First-principles data

1. Si in P222_1, neutral single vacancy (V_Si) (site 5 of 7), 72-atom cell, from the pure elements: SCC-DFTB (tight binding) defect formation energy 3.94 eV